DFT results

Formula; Case; Functional; Remark; Result
bare (110) face of GaAs; "surface As atom (bonded to 3 Ga, and to Mo of the adsorbate; 0.3 Å below the adsorbate-free surface's top heavy atom) beside the adsorbed product of the step MoO2Cl2 → MoO2Cl* + Cl*, 0.74 nm⁻² coverage"; HSE06 ΔSCF on r2SCAN+rVV10 geometries; "its lab check passed, but had no case like this; the product may have lower forms"; core-level As 3d5/2 binding-energy shift (relative to the substrate's own line) 0.62 eV
Si-terminated bare CoSi2(111) surface (outermost trilayer Si-Co-Si); As atom (bonded to 3 H, and to Co of the surface) of intact adsorbed AsH3, 0.91 nm⁻² coverage; PBEsol ΔSCF on r2SCAN+rVV10 geometries; not checked against measurements; core-level As 3d5/2 binding-energy shift (relative to As bonded to 3 H in gaseous AsH3, after adding the adsorbate-free surface's work function) -1.21 eV